formula & space group & method & remark & result \\
\hline
PbMn & P2$_{1}$3, no. 198 & optB86b-vdW & - & total magnetic moment per atom 1.82 μB per atom \\
ordered Cd$_{0.5}$Hg$_{0.25}$Zn$_{0.25}$Se & R3m, no. 160 & r2SCAN meta-GGA & - & m$_{h}$* (harmonic average over directions) 0.166 m0 \\
Li$_{2}$NaAsBr$_{6}$ & R$\bar{3}$, no. 148 & PET-OMat-S (machine-learned potential) & without LO-TO splitting & highest Γ-point phonon frequency 278 cm^-1 \\
SrI2 & R-3m & BEEF-vdW & without LO-TO splitting & highest Γ-point phonon frequency 126 cm^-1 \\